Calculated properties

According to r2SCAN meta-GGA, Ti5Pd6Al (space group Immm) has a bulk modulus of 164 GPa.
At the r2SCAN meta-GGA level, Mg₅P₈ (space group C2/m, #12) shows a bulk modulus of 67 GPa.
At the r2SCAN meta-GGA level, LiTi₂(PO₄)₃ (space group R-3c, #167) shows a bulk modulus of 102 GPa.
At the r2SCAN meta-GGA level, ZrTa₂N (space group P4/nmm, #129) shows a bulk modulus of 216 GPa.